With r²SCAN+rVV10, we obtain for one In atom on free-standing monolayer h-BN with a single B vacancy, at 6% biaxial tension (remark: not checked against measurements; leaving the opening costs more) a cross-layer diffusion barrier starting at the landing site of 0.00 eV.